At the r2SCAN+U level, LaMgFeSnO6 in Pc shows a sizes of spin moments (with spin-orbit coupling, Fe) of 3.98 μB.